{"formula": "monoclinic HfO2", "sg": "#14", "case": "fluorine on the oxygen site neighboring sulfur on the oxygen site (F_O–S_O), charge 0, spin 1/2, on the O site with 3 Hf at a mean 2.08 Å and the O site with 3 Hf at a mean 2.08 Å, about C1 symmetry, nucleus: Hf with 7 O at 2.05 to 2.26 Å, 3.17 Å from the atom with the most spin", "xc": "HSE06 hybrid DFT", "remark": "this charge is never the stable one", "N↑ − N↓ in the atom's Voronoi cell [electrons]": 0.140, "s contribution to the site's PAW-sphere spin magnetisation [electrons]": 0.001, "p contribution to the site's PAW-sphere spin magnetisation [electrons]": 0.002, "Nd↑ − Nd↓ in the atom's PAW sphere [electrons]": 0.119}